We ran HISS on near-interface V_O, amorphous HfO₂ on 1L WSe₂ (distance to interface 1 = 5.2 Å, in a-HfO₂, Hf coordination number 4) (remark: one site in one model; a nearby site is lower; a lower state of another sort isn't counted; a lower structure may be missing; the same calculation in HSE06 missed its lab check) and found that its +2/0 transition energy above the valence-band top of single-layer WSe₂ is 1.33 eV.